DFT results

DFT (r2SCAN) gives a Zn atom (bonded to 4 O; 3.28 Å from the defect) at interstitial H (charge +1; as a hydroxyl; nearest metals Ga at 2.3 Å, Ga at 2.6 Å, In at 2.8 Å, In at 3.1 Å and In at 3.1 Å) in a-InGaZnO4 model prepared by cooling at 3 K/ps (remark: such values missed their lab check; a learned potential made the glass) a ⁶⁷Zn quadrupolar coupling constant C_Q of 29.5 MHz and an electric-field-gradient (EFG) asymmetry η of 0.50.